DFT results

Compound, Case, Functional, Result
gaseous PdO⁺, "quartet, cation of: palladium monoxide", ωB97X-D3(BJ), Hirshfeld charge on the Pd atom 0.98 e; Hirshfeld charge on the O atom 0.02 e; Hirshfeld spin population on the Pd atom 1.34; Hirshfeld spin population on the O atom 1.66
gaseous PdBr2⁻, "doublet, anion of: palladium dibromide", ωB97X-D3(BJ), Hirshfeld charge on the Pd atom 0.33 e; Hirshfeld charge on each Br atom -0.67 e; Hirshfeld spin population on the Pd atom 0.91; Hirshfeld spin population on each Br atom 0.04
gaseous Pd(allyl)H⁺, "doublet, rearranged, cation of: (allyl)hydridopalladium", ωB97X-D3(BJ), Hirshfeld charge on the Pd atom 0.78 e; Hirshfeld spin population on the Pd atom 0.85
gaseous Pd(CO)⁻, "doublet, anion of: carbonylpalladium", ωB97X-D3(BJ), Hirshfeld charge on the Pd atom -0.30 e; Hirshfeld charge on the carbonyl ligand -0.70 e; Hirshfeld spin population on the Pd atom 0.67; Hirshfeld spin population on the carbonyl ligand 0.33
gaseous PdI, name: palladium monoiodide, ωB97X-D3(BJ), Hirshfeld charge on the Pd atom 0.42 e; Hirshfeld charge on the I atom -0.42 e; Hirshfeld spin population on the Pd atom 0.83; Hirshfeld spin population on the I atom 0.17
gaseous PdCp(NH2)⁻, "doublet, rearranged, anion of: amido(cyclopentadienyl)palladium", ωB97X-D3(BJ), Hirshfeld charge on the Pd atom 0.37 e; Hirshfeld spin population on the Pd atom 0.69